Computed values

1. NbSeS (space group Pnma): r2SCAN+D4 shear modulus 25 GPa, Young's modulus 64 GPa
2. mullite-type Mn2YO5: r2SCAN+rVV10 shear modulus 94 GPa, Young's modulus 241 GPa
3. Ba3CaZn2 (space group P4mm): r2SCAN+rVV10 shear modulus 10 GPa, Young's modulus 26 GPa
4. Mn3N4 (space group Pnma): r²SCAN shear modulus 100 GPa, Young's modulus 257 GPa
5. AgCu4Er (space group F-43m): r2SCAN+rVV10 shear modulus 49 GPa, Young's modulus 130 GPa
6. CuYSrTe3 (space group Pnma): r2SCAN+rVV10 shear modulus 22 GPa, Young's modulus 57 GPa
7. Tb4As3S (space group I4/mmm): r²SCAN shear modulus 61 GPa, Young's modulus 148 GPa
8. PaYO4 (space group I41/amd): r²SCAN shear modulus 88.1 GPa, Young's modulus 232 GPa
9. skutterudite CoP3: r²SCAN shear modulus 131 GPa, Young's modulus 307 GPa
10. Cu2Ca2Li (space group Cmmm): r2SCAN+rVV10 shear modulus 15 GPa, Young's modulus 39 GPa
11. high-temperature BaGeO3: r2SCAN+rVV10 shear modulus 26 GPa, Young's modulus 69 GPa
12. BiAsSe3 (space group R3m): r2SCAN+rVV10 shear modulus 20 GPa, Young's modulus 51 GPa